Calculated properties

Task: estimate the transition-state theory on PBEsol result for a single Au adatom at a close-packed step of Nb(110) (remark: the same calculation in r2SCAN+rVV10 missed its lab check on barriers; the prefactor is assumed, and may be tenfold off).
Answer: rate per path of descending the step by exchange (25 °C) 0.015 s⁻¹, rate per path of descending the step by exchange (100 °C) 8.8 s⁻¹, rate per path of descending the step by exchange (250 °C) 12000 s⁻¹ and rate per path of descending the step by exchange (400 °C) 690000 s⁻¹

Q: What does transition-state theory on r²SCAN+rVV10 with PBEsol's prefactor give for a lone Rh adatom on stepped Pd(111) at the B step (triangular microfacet) (remark: this method missed its lab check on barriers; the adatom is metastable, as it's lower once it enters or rearranges the surface; the slab's magnetism may be an artefact; the prefactor is assumed, and may be tenfold off)?
A: The rate per path of descending the step by exchange (25 °C) is 7.9e+10 s⁻¹.

Task: estimate the transition-state theory on PBEsol with r²SCAN+rVV10's prefactor result for a lone Zn adatom at a B-type step edge on the Zn(0001) surface (remark: the same calculation in r2SCAN+rVV10 missed its lab check on barriers; the prefactor is assumed, and may be tenfold off; only a scale, as the barrier is under 3 kT).
Answer: rate per path of descending the step by exchange (25 °C) 1.3e+11 s⁻¹, rate per path of descending the step by exchange (100 °C) 1.9e+11 s⁻¹, rate per path of descending the step by exchange (250 °C) 2.8e+11 s⁻¹ and rate per path of descending the step by exchange (400 °C) 3.4e+11 s⁻¹

Task: estimate the transition-state theory on r²SCAN+rVV10 with PBEsol's prefactor result for a lone Mn adatom on stepped Ru(0001) at the B step (triangular microfacet) (remark: this method missed its lab check on barriers; the program warned about an electronic state; the slab's magnetism may be an artefact; the prefactor is assumed, and may be tenfold off).
Answer: rate per path of descending the step by exchange (25 °C) 0.00021 s⁻¹, rate per path of descending the step by exchange (100 °C) 0.36 s⁻¹, rate per path of descending the step by exchange (250 °C) 1700 s⁻¹ and rate per path of descending the step by exchange (400 °C) 190000 s⁻¹

Q: What does transition-state theory on PBEsol with r²SCAN+rVV10's prefactor give for a single Fe adatom at a close-packed step of Cu(100) (remark: the same calculation in r2SCAN+rVV10 missed its lab check on barriers; the prefactor is assumed, and may be tenfold off)?
A: The rate per path of descending the step by exchange (25 °C) is 47000 s⁻¹, the rate per path of descending the step by exchange (100 °C) is 1.8e+06 s⁻¹, the rate per path of descending the step by exchange (250 °C) is 1.2e+08 s⁻¹ and the rate per path of descending the step by exchange (400 °C) is 1.2e+09 s⁻¹.

Q: What does transition-state theory on RPBE give for a single In atom adsorbed at an A-type, square-microfaceted step of Co(0001) (remark: the same calculation in r2SCAN+rVV10 missed its lab check on barriers; the prefactor is assumed, and may be tenfold off)?
A: The rate per path of descending the step by exchange (25 °C) is 0.34 s⁻¹, the rate per path of descending the step by exchange (100 °C) is 95 s⁻¹, the rate per path of descending the step by exchange (250 °C) is 59000 s⁻¹ and the rate per path of descending the step by exchange (400 °C) is 2.1e+06 s⁻¹.

Q: What does transition-state theory on r²SCAN+rVV10 with PBEsol's prefactor give for a single In adatom at an A step (with a square microfacet) of Pt(111) (remark: this method missed its lab check on barriers; the slab's magnetism may be an artefact; the prefactor is assumed, and may be tenfold off)?
A: The rate per path of descending the step by exchange (25 °C) is 34 s⁻¹, the rate per path of descending the step by exchange (100 °C) is 4600 s⁻¹, the rate per path of descending the step by exchange (250 °C) is 1.2e+06 s⁻¹ and the rate per path of descending the step by exchange (400 °C) is 2.7e+07 s⁻¹.

Q: What does transition-state theory on RPBE with r²SCAN+rVV10's prefactor give for a single Al adatom at an Mg-substituted A-type step of Al(111), with every second edge atom replaced by Mg (remark: the same calculation in r2SCAN+rVV10 missed its lab check on barriers; the adatom is metastable, as it's lower once it enters or rearranges the surface; the added element's arrangement is assumed; the prefactor is assumed, and may be tenfold off; only a scale, as the barrier is under 3 kT)?
A: The rate per path of descending the step by exchange (250 °C) is 3.1e+11 s⁻¹ and the rate per path of descending the step by exchange (400 °C) is 5.4e+11 s⁻¹.

Task: estimate the transition-state theory on PBEsol with r²SCAN+rVV10's prefactor result for a single Sn adatom at a close-packed step of Ag(100) (remark: the same calculation in r2SCAN+rVV10 missed its lab check on barriers; the prefactor is assumed, and may be tenfold off).
Answer: rate per path of descending the step by exchange (25 °C) 970000 s⁻¹, rate per path of descending the step by exchange (100 °C) 1.8e+07 s⁻¹, rate per path of descending the step by exchange (250 °C) 5.3e+08 s⁻¹ and rate per path of descending the step by exchange (400 °C) 3.4e+09 s⁻¹

Q: What does transition-state theory on PBEsol give for a single Al atom adsorbed at an A-type, square-microfaceted step of Ti(0001) (remark: the same calculation in r2SCAN+rVV10 missed its lab check on barriers; the prefactor is assumed, and may be tenfold off)?
A: The rate per path of descending the step by exchange (25 °C) is 2.4e+08 s⁻¹, the rate per path of descending the step by exchange (100 °C) is 1.7e+09 s⁻¹, the rate per path of descending the step by exchange (250 °C) is 1.6e+10 s⁻¹ and the rate per path of descending the step by exchange (400 °C) is 5.5e+10 s⁻¹.

Q: What does transition-state theory on PBEsol with r²SCAN+rVV10's prefactor give for a single Hf adatom at a B step (with a triangular microfacet) of Ir(111) (remark: the same calculation in r2SCAN+rVV10 missed its lab check on barriers; the prefactor is assumed, and may be tenfold off)?
A: The rate per path of descending the step by exchange (25 °C) is 0.41 s⁻¹, the rate per path of descending the step by exchange (100 °C) is 150 s⁻¹, the rate per path of descending the step by exchange (250 °C) is 120000 s⁻¹ and the rate per path of descending the step by exchange (400 °C) is 4.9e+06 s⁻¹.

Task: estimate the transition-state theory on RPBE with r²SCAN+rVV10's prefactor result for a lone Mn adatom on stepped Au(111) at the B step (triangular microfacet) (remark: the same calculation in r2SCAN+rVV10 missed its lab check on barriers; the adatom is metastable, as it's lower once it enters or rearranges the surface; the prefactor is assumed, and may be tenfold off; only a scale, as the barrier is under 3 kT).
Answer: rate per path of descending the step by exchange (25 °C) 1e+12 s⁻¹, rate per path of descending the step by exchange (100 °C) 1.2e+12 s⁻¹, rate per path of descending the step by exchange (250 °C) 1.5e+12 s⁻¹ and rate per path of descending the step by exchange (400 °C) 1.6e+12 s⁻¹